Within r2SCAN meta-GGA, La2Np2O7 (Fd-3m) is found to have a net magnetic moment of 0.55 μB per atom.